{"compound": "Al5As3InSb3", "space_group": "P3m1, trigonal", "system": "(11-20) plane strained biaxially by -0.5%", "method": "DFT-PBEsol", "lowest optical phonon at the zone centre (negative if imaginary) [cm⁻¹]": 31.72}